Computed values

- cubic cesium rubidium tin bromide (CsRbSnBr<sub>6</sub>) [F-43m]: PET-OMat-S (machine-learned potential) (remark: without LO-TO splitting) highest zone-center phonon 197 cm⁻¹
- tetragonal copper zinc oxide (Cu<sub>2</sub>ZnO<sub>4</sub>) [I4<sub>1</sub>/amd], +1% biaxial strain in the (110) plane: GGA-PBE energy relative to the unstrained cell 0.146 meV/atom, mean in-plane stress, positive in tension 0.649 GPa